First-principles data

[r²SCAN] orthorhombic Rb₂PbO₃ (Pnma): distance to the next valence band = 0.00 eV
[r²SCAN+rVV10] trigonal Pd₂PtBi₆ (P3̄1m): permittivity at 633 nm (ε1) = -15, permittivity at 633 nm (ε2) = 25
[r²SCAN] triclinic Na₂AgCaF₆ (P1): formation energy = -2.80 eV/atom
[r²SCAN] hexagonal TaCo (P6₃/mmc): mean Bader basin volume (Ta) = 14.7 Å³, mean Bader basin volume (Co) = 13.1 Å³
[r²SCAN] tetragonal Cs₂SrPu₂O₇ (I4/mmm): distance to the next valence band of its spin = 0.12 eV
[r²SCAN shifted to the HSE06 gap] monoclinic SrNi₂S₄ (P2₁/m): refractive index at long wavelengths = 2.90, electronic permittivity = 8.42, refractive index at 589 nm = 3.59, birefringence at long wavelengths = 0.303, birefringence at 589 nm = 0.924, onset of direct absorption at 1 per μm = 1.98 eV
[r²SCAN] orthorhombic La₆Cu₅Ga (Cmmm): electrons per atom (filled shells, Ga 4s) = 1.2, band centre from the Fermi level (filled shells, Ga 4s) = -6.01 eV, electrons per atom (filled shells, Ga 4p) = 2.1, band centre from the Fermi level (filled shells, Ga 4p) = -1.47 eV
[r²SCAN+U] orthorhombic AgCuF₃ (Pbam): energy above hull = 5 meV/atom, density = 6.08 g/cm³
[r²SCAN] tetragonal V₄Cr₃Al (P4/mmm): net magnetic moment = 0.05 μB/atom
[r²SCAN] monoclinic Ti₄V₃Mo₄ (C2/m): nearest neighbours (V–Mo) = 2.62 Å, nearest neighbours (Ti–Mo) = 2.66 Å
[r²SCAN+rVV10 shifted to the HSE06 gap] monoclinic C₁₃H₁₆O₄S₂ (P2₁): refractive index at 589 nm (at 47° from a) = 1.65, refractive index at 589 nm (along b) = 1.71, refractive index at 589 nm (at 33° from c) = 1.83
[r²SCAN] Mg2InGa5 (Pbam): interband ε2 (0.5 eV) = 135, interband ε2 (0.75 eV) = 143, interband ε2 (1 eV) = 108, interband ε2 (1.25 eV) = 64, interband ε2 (1.5 eV) = 34, interband ε2 (2 eV) = 16